aqueous cleavage of the Si-O bond of Si(OSiH3)2(OH)-OSiH3 (a cluster model of SiO2) by water (helped by acetic acid), 3 further explicit waters, etchant at 1 mol/L, associative path / PBE0-D3(BJ)/SMD//B3LYP-D4 (remark: this method missed its lab check; the change with temperature is unreliable) / log10 of the Eyring rate per bond in s⁻¹ (80 °C, 1 mol/L of etchant) -0.8